DFT results

Crystal  Space group  Case  Method  Remark  Electron affinity (EA) [eV]  experiment
(110) monoclinic CsNaMgO2 surface  #15  10.0 Å slab  PBEsol  -  0.92  -
(100) monoclinic Cu2HfS3 surface  #11  18.1 Å slab  PBEsol  -  4.53  -
(100) orthorhombic YWN3 surface  #40  5.6 Å slab  TM  -  2.53  -
Al5As3Sb2  R3m  (11-20) surface, 6.2 Å film  PBEsol  -  5.07  -
monoclinic V2Pt3S3Se7  #8  free-standing 2D crystal, 1L nanosheet  rVV10  doubtful  5.10  -
(10-11) hexagonal Zr2N2Se surface  #194  9.2 Å slab  r2SCAN+rVV10  -  4.52  -
MgCdS2  Pmc21  (010) surface, 14.1 Å film  HSE06  -  3.71  -
(11-20) trigonal PbMn2Cl6 surface  #162  9.7 Å slab  HISS  -  3.18  -
(11-20) trigonal In2Al2NP3 surface  #156  7.7 Å slab  r2SCAN  -  4.15  -
Mg5Se4Te  I-4m2  (100) surface, 8.6 Å film  rVV10  -  3.72  -
monoclinic BiInSb2Se6  #8  free-standing 2D crystal, 1L nanosheet  HSE06+D3  doubtful  4.55  -
(110) monoclinic SrAsH surface  #11  12.6 Å slab  r2SCAN+D3(BJ)+SOC  -  2.62  -
(11-20) rhombohedral MgCdZn3Te5 surface  #160  8.8 Å slab  r2SCAN  -  3.31  -
(010) monoclinic Ag2PdF4 surface  #14  13.1 Å slab  r2SCAN  -  4.66  -
GaAl3BAs5  R3m  (11-20) surface, 3.9 Å film  MS-PBEl  -  3.65  -
(100) orthorhombic Cd3Zn2S2Te3 surface  #44  4.3 Å slab  HISS  -  3.32  -
ScSbSe2Te  -  neutral vacant Se site (next to 2 Sb and 1 Sc) in a sheet, calculated in a cell of 30 atoms  r2SCAN+rVV10  doubtful  4.22  -
(001) monoclinic GaTaO4 surface  #12  12.8 Å slab  PBEsol  -  3.36  -
(100) tetragonal AgBGeO4 surface  #82  12.1 Å slab  r2SCAN  -  3.48  -
(311) cubic ThS2 surface  #225  11.9 Å slab  EV93  -  2.73  -
(110) elpasolite Rb2NaNiF6 surface  -  5.9 Å slab  HSE06  -  4.50  -
(11-20) rhombohedral NaAcTe2 surface  #166  7.1 Å slab  HSE06  -  2.68  -
(100) tetragonal Rb4KF5 surface  #139  7.9 Å slab  r2SCAN  -  0.42  -
(010) orthorhombic SnSi2Ge3 surface  #36  H-terminated 10.5 Å slab  r2SCAN  -  3.62  -
Zn2AlNO2  Cmc21  (100) surface, 9.5 Å film  r2SCAN  -  3.30  -
triclinic GaS2  #2  free-standing 2D crystal, 1L nanosheet  r2SCAN+D3(BJ)  -  3.64  -
(010) orthorhombic MgCd2S3 surface  #36  3.5 Å slab  r2SCAN  -  3.20  -
(001) orthorhombic Sc3Ga2N5 surface  #71  7.7 Å slab  HSE06  -  2.35  -
(100) orthorhombic Sr3GeO surface  #62  3.5 Å slab  HSE06  -  2.33  -
monoclinic VTeI  #11  free-standing 2D crystal, 1L nanosheet  rev-vdW-DF2  -  4.55  -
(11-20) rhombohedral AgCl surface  #160  6.3 Å slab  PBEsol  -  4.48  AgCl (Fm-3m): electron affinity = 3 eV
(001) monoclinic ZrTiO4 surface  #4  15.3 Å slab  WC  -  1.42  -